Calculated properties

Formula, Symmetry, System, Theory, Remark, Result
the reaction SiF3N(CH3)2* → SiF2N(CH3)2* + F* on Ni/Si-terminated NiSi(010) (axes b < a < c), -, -, optB88-vdW//rev-vdW-DF2, the same calculation in rev-vdW-DF2 missed its lab check, activation energy from the adsorbed reactant 0.38 eV; TS energy vs. gas-phase reactant -0.24 eV
Ta diffusion along the coincidence interface of Ru(0001) with Ti-terminated TiN(111), -, "matched at 16:13 surface cells, rotated by 13.9°, TiN strained by 0.3% and 0.3%", RPBE, the same calculation in r2SCAN missed its lab check; an idealized interface, "energy of substitutional Ta above the most favourable Ta configuration there 0.00 eV; relative energy of the substitutional Ta–vacancy pair on Ru sites, referenced to the most stable Ta state there 1.53 eV"
AlAs (aluminum arsenide), "F-43m, No. 216", "H interstitial at the As-core 30° Shockley partial dislocation, Burgers vector 1/6⟨112⟩, line along ⟨110⟩, glide plane (111), core structure: glide set, with its core atoms paired along the line, one defect per 16.1 Å of line", HSE06 on r2SCAN geometries, not checked against measurements, "most stable charge state at the dislocation core with the Fermi level at mid-gap -1 e; stable q (bulk site, EF − EV = Eg/2) -1 e; (+1/-1) transition level above the bulk valence band maximum for the defect in bulk material 1.04 eV"
wurtzite GaN with Li on 8.33% of the cation sites and Ti on 16.7% of the cation sites, -, "stress-free, one quasi-random Ga36Ti8Li4N48 cell", DFT-LDA, not checked against measurements, cell parameter a 3.179 Å; c lattice parameter 5.109 Å
amorphous In-Zn mixed oxide with a molar In-to-Zn ratio of 1:3, -, "O atom (bonded to 2 In and 2 Zn; 2.73 Å from the defect) at interstitial H (charge +1; as a hydroxyl; nearest metals Zn at 2.4 Å, Zn at 2.5 Å, In at 2.6 Å, In at 2.7 Å and In at 2.7 Å)", r2SCAN meta-GGA, such values missed their lab check; a learned potential made the glass, nuclear quadrupole coupling constant C_Q of ¹⁷O 1.92 MHz; electric field gradient asymmetry parameter 0.66
substitutional Sb atom in the top layer of Mo(111), -, -, rev-vdW-DF2, -, h_Sb above the clean-surface top atomic plane 0.45 Å; displacement Δr of Sb from its nominal lattice site 0.45 Å; d_min(Sb–Mo) 2.87 Å; QTAIM charge of Sb -0.32 e; maximum relaxation distance of any host atom 0.07 Å
NiSi2 (nickel disilicide), "Fm-3m, No. 225", "cubic fluorite, shear plane (001), shear direction [110], all other σij = 0", r2SCAN meta-GGA, past the first instability in r2SCAN, deformation energy (31.5% strain in shear) 270.9 meV atom⁻¹; deformation energy (35% strain in shear) 323.7 meV atom⁻¹; deformation energy (38.5% strain in shear) 378.7 meV atom⁻¹; deformation energy (39.4% strain in shear) 393.4 meV atom⁻¹
polar Pca2₁ phase of ZrO2 with 3.12 cat.% Ge and 3.12 cat.% Sn, -, "0 GPa, Zr30GeSnO64 quasirandom supercell, single configuration", HSE06 hybrid DFT, -, "orientationally averaged static dielectric constant, clamped cell 25.6; κ along the long axis a (static, fixed strain) 20.3; strain-clamped static dielectric constant εbb 27.9; static k value along the polar c axis at fixed strain 28.5"
wurtzite aluminum nitride, -, "complex of sulfur substituting for nitrogen and an aluminum-site vacancy (S(N)–V(Al)), minimum-energy configuration at every charge state", HSE06 hybrid DFT, not checked against measurements, "relaxation volume for q = -1, EF at the VBM 11.1 Å³; relaxation volume for q = -1, EF at the CBM 4.1 Å³; dΔE_f/dε for (001) in-plane biaxial strain (positive in tension), q = -1, εF = 0 at the VBM -309 meV/%; lowest slope of formation energy vs. tensile strain among defect orientations, uniaxial stress along [100], charge -1, Fermi level at the valence band maximum -125 meV/%; max. dE_f/dε over orientations (uniaxial stress ∥ [100], tensile ε > 0, q = -1, EF = E_VBM) -82 meV/%"
Si(001)/SiO2/Hf0.5Zr0.5O2 stack, -, O atom (bonded to 1 Si at 1.61 Å and 1 Zr at 1.97 Å with an angle of 125°; 5.1 Å from the defect's centre; 2.2 Å into the amorphous SiO2 from the SiO2/Hf0.5Zr0.5O2 interface nearest the channel's lower face) at interstitial H (charge -1; 1.8 Å into the amorphous SiO2 from the SiO2/Hf0.5Zr0.5O2 interface nearest the channel's lower face) in a stack, HSE06 ΔSCF, atoms' shifts narrowly missed their lab check; one small model of the interface, "O 1s XPS peak shift on the binding-energy scale, measured from the mean position inside the defect-free amorphous SiO2 covering the top of the channel -1.86 eV"
cubic diamond (carbon), -, "yttrium substitutional (Y(C)), charge 0, spin 1/2, about Cs symmetry, nucleus: Y with 12 C at 1.94 to 2.65 Å, part of the defect, 1.94 Å from the atom with the most spin", HSE06 hybrid DFT, -, integrated spin magnetization in the atom's Voronoi volume 0.115 electrons; local s-channel spin population (PAW-sphere projection) -0.002 electrons; PAW-sphere p spin population of the atom 0.127 electrons; integrated d spin density inside the atomic PAW sphere 0.177 electrons; f-orbital spin population in the atom's PAW sphere 0.031 electrons
"H_i defect in amorphous Ga-Zn oxide, cation ratio Ga:Zn = 2:1", -, -, r2SCAN + transition-state theory, "a learned potential made the glass; the activation energy is too high, to judge by measurements", "standard deviation over samples of Ea for defect diffusion, charge state +1, T from 100 to 400 °C 0.14 eV"
zinc blende ZnSe, "F-43m, No. 216", "antisite selenium on the zinc sublattice (Se(Zn)), total magnetic moment 1 μB for q = +1 and 0 μB for q = 0", DD-r2SCAN, -, ΔQ (+1/0) 4.11 amu^½ Å; largest atomic displacement between the +1 and 0 charge states 0.34 Å
HF2⁻-mediated Ga–O bond cleavage in the Ga(OH)2(H2O)-OSi(OH)3 cluster model of gallium silicate in aqueous solution, -, "3 extra explicit H2O, [etchant] = 1 M, incoming ligand coordinates to the metal first", PBE0-D3(BJ)/SMD//B3LYP-D4, "this method missed its lab check; includes the metal's uptake of water; the metal may hold too few waters; forms with a further bridge, which can be much lower, were left out", "free energy of the pre-reaction complex with respect to the isolated reactants at 25 °C -19.4 kJ mol⁻¹; relative Gibbs energy of the third transition state (hydrogen transfer, 25 °C, separated reactants = 0) -17.7 kJ mol⁻¹"
"reaction GeH3-H + OH⁻ in water with N(CH3)4⁺, breaking the Ge-H bond", -, "1 M pre-complexed etchant, +3 explicit H2O, associative route", ωB97M-V/C-PCM//B3LYP-D4, "this method missed its lab check; rough, as its top isn't a saddle; ωB97M-V's barriers for Ge and SiGe are far above those from measured etch rates", Gibbs energy of activation at 25 °C taken as the largest increase from the reactants or any preceding minimum 113.2 kJ mol⁻¹; log10 of the per-bond transition state theory rate in s⁻¹ at 25 °C with 1 M preformed etchant complex -7.0
diamond-cubic germanium, "Fd-3m, No. 227", "titanium interstitial (Ti(i)), at the measured lattice, charge +1, spin 3/2, about Td symmetry, nucleus: Ge with 4 Ge at 2.44 to 2.52 Å and 1 Ti at 2.88 Å, 2.88 Å from the atom with the most spin, mean of 6 alike", DD-PBE0 on HSE06 geometries, the isotropic part lacks core polarization, isotropic component of the germanium-73 hyperfine tensor 0.53 MHz; ⁷³Ge anisotropic hf coupling A_aniso (A∥ = A_iso + 2A_aniso) -1.42 MHz
Ni2Al3, P-3m1, "Sn on Ni's site, rich limits set by the pure elements or spontaneous vacancies, ignoring other compounds", RPBE on r2SCAN geometries, not checked against measurements, "defect formation energy of dissolved Sn, Ni-rich chemical potentials, bulk Sn reference 2.97 eV; defect formation energy of dissolved Sn, Al-rich chemical potentials, bulk Sn reference 1.48 eV"
the aqueous cleavage of the Si-N bond of Si(SiH3)2(NH2)-NHSiH3 (a cluster model of silicon-rich nitride) by water, -, "3 further explicit waters, in pure water, associative path", r2SCAN-D4/SMD//B3LYP-D4, this method missed its lab check, "free energy of the pre-reaction complex with respect to the isolated reactants at 25 °C 10.4 kJ mol⁻¹; ΔG‡(TS1) vs. separated reactants (Si–O formation + H transfer, 25 °C) 64.0 kJ mol⁻¹; ΔG(INT1, adduct) at 25 °C relative to separated reactants 2.0 kJ mol⁻¹; ΔG(TS2, 2 H transfers) vs. separated reactants at 25 °C 60.2 kJ mol⁻¹; Gibbs free energy change from the separated reactants to the second intermediate, an adduct, at 25 °C 25.7 kJ mol⁻¹; G_rel of the 3rd TS (Si–N bond scission with H transfer, T = 25 °C, zero at isolated reactants) 42.6 kJ mol⁻¹"
bare Cu(111) surface, -, "surface Cu atom (bonded to 9 Cu, and to Cl of the adsorbate; 0.1 Å above the adsorbate-free surface's top heavy atom; one of 3 alike) beside the adsorbed product of the step AlCl3 → AlCl2* + Cl*, adsorbate coverage of 1.14 per nm²", r2SCAN+rVV10, the product may have lower forms, min. Cu-Cu bond distance 2.47 Å; longest Cu–Cu bond length 2.62 Å; Cu–Cl bond length to the adsorbate 2.35 Å
α-cristobalite SiO2(101) with 2.4 OSiMe3 and 2.4 OH per nm², -, "C atom (in C5H8O2; bonded to 3 H and C; one of 2 alike) of reacted acetylacetone (enol) (turned into C6H11O2 (with CH3 from the slab, on Si)), coverage 0.61 per nm²", PBEsol ΔSCF on r2SCAN+rVV10 geometries, not checked against measurements; one of several forms of this termination; other products may be lower, "ΔBE(C 1s) relative to the C bonded to 3 H and C in gaseous acacH, average of 2 such atoms -1.71 eV"
HfSiO4, I41/amd, "Y on Hf's site next to Y on Hf's site, charge 0, spin 1, about C2h symmetry, nucleus: O with 1 Si at 1.60 Å and 2 Hf at 2.13 to 2.29 Å, 2.67 Å from the atom with the most spin, mean of 4 alike", DD-PBE0 on HSE06 geometries, "the sign means little, as η is near 1", e²qQ/h for ¹⁷O 2.58 MHz
amorphous indium gallium zinc oxide with an atomic ratio of In:Ga:Zn = 3:2:1, -, "O atom (bonded to 1 In, 1 Ga and 1 Zn at 1.83 to 2.25 Å), quenched structure 4, no defects", LAK on r2SCAN geometries, such values missed their lab check; a learned potential made the glass, nuclear quadrupole coupling constant C_Q of ¹⁷O 4.85 MHz
gaseous GaO, -, name: gallium monoxide, G0W0@ωB97X-D3(BJ)//ωB97X-D3(BJ), not checked against measurements, "IE of occupied level 7, numbered from the top with degenerate levels merged 26.2 eV; IE of occupied level 8, numbered from the top with degenerate levels merged 27.3 eV; IE of occupied level 9, numbered from the top with degenerate levels merged 28.0 eV; IE of occupied level 10, numbered from the top with degenerate levels merged 29.1 eV"
Ti(CH3)Cl3(ads) → Ti(CH3)Cl2(ads) + Cl(ads) on Al-terminated Al3Ti(110), -, -, rev-vdW-DF2, this method puts whole depositions too far uphill, reaction energy at infinite separation of the adsorbed species 0.40 eV
α-aluminum fluoride, "R-3c, No. 167", rhenium substituting for aluminum (Re(Al)), DD-RSH-CAM, this charge state isn't settled, "shortest Re–F bond length, q = +4 1.74 Å; displacement of Re from the lattice site in charge state +4 0.00 Å; shortest Re–F bond length, q = +3 1.76 Å; displacement of Re from the lattice site in charge state +3 0.00 Å; shortest Re–F bond length, q = +2 1.84 Å; displacement of Re from the lattice site in charge state +2 0.00 Å"
the reaction SiHI2* → SiI2* + H* on Ru/Si-terminated CsCl-type RuSi(110) precovered with 10.3 Si per nm², -, 0.97 nm² cell, r2SCAN+rVV10//rev-vdW-DF2, "the same calculation in rev-vdW-DF2 missed its lab check on clean surfaces' barriers; the saddle has no imaginary mode on a rigid slab; the barrier may be too low, as DFT didn't follow the whole path", "activation energy from the adsorbed reactant 0.54 eV; reverse activation barrier from the separately adsorbed products 1.40 eV; ΔΔE_TS (covered − clean, each vs. gas phase) 0.68 eV"
V_O+H near the interface of the HfO2/SiO2/Si(001) stack, -, d = 0.1 Å from interface 1 (upper Si(001)/a-SiO2 interface) into amorphous SiO2, HISS, one site in one model; the same calculation in HSE06 missed its lab check, (+1/-1) charge transition level above the Si VBM 1.07 eV
N incorporated in place of trivalent Si (bonded to three Si) near the interface of the Si2N2O/Si(001) stack, -, "Si side of interface 2, d = 1.0 Å", TASK, one site in one model; shallow levels aren't counted, q for all EF within the Si band gap 0.00 e
interstitial O near the a-HfO2/a-In2O3 interface, -, "layer: amorphous HfO2, distance from interface 2: 3.0 Å, bonded atoms: 3 Hf + 1 O (charge 0), 3 Hf (charge -2)", HSE06 hybrid DFT, one site in one model; this method missed its lab check, (0/-2) charge transition level above the a-In2O3 VBM 1.79 eV; trap level (0/-2) below EC of a-In2O3 0.25 eV; (0/-2) charge transition level above the a-HfO2 VBM 1.81 eV; trap level (0/-2) below EC of a-HfO2 3.75 eV
V on Cu's site in amorphous Cu50Zr50, -, mean over sites, r2SCAN meta-GGA, a learned potential made the glass, "magnetic moment per V atom 1.80 Bohr magnetons; d_min(V–X), X = any neighbouring atom 2.56 Å"
NiAl (nickel monoaluminide), "Pm-3m, No. 221", "interstitial-substitutional H-O pair, with O replacing Ni and displaced from the ideal lattice site,, CsCl prototype, 108-site supercell, pair distance 2.47 Å, 2 common host neighbours, H coordinated by 2 Ni and 2 Al, O by 4 Al and 1 Ni", PBEsol on rescaled r2SCAN geometries, not checked against measurements; the lone H has another site of nearly the same energy; may include binding to the vacancy beside O, binding energy (positive for attraction) 0.086 eV
β-Si3N4(0001) with 6.0 NH2 and 6.0 NH per nm², -, "band of the bend of SiH bonded to two Cl and N (mixed with the bend of NH bonded to two Si; the higher in wavenumber of 2 such; one mode per cell) at the reacting site after the step N-H* + SiHCl3 → N-SiHCl2* + HCl, 1.5 nm² cell", DFT (PBEsol), "not checked against measurements; the product may have lower forms; rough, from few k-points", IR band intensity per simulation cell (sum over both field directions parallel to the surface) 46 km/mol